Calculated properties

[r²SCAN+D3(BJ)] Pt₃STe₃Se₂ [R3, #146]: electronic density of states near the Fermi level (within about 0.4 eV) = 0.294 states/eV per atom, Γ-point frequency of the computational cell's topmost phonon branch = 255.3 1/cm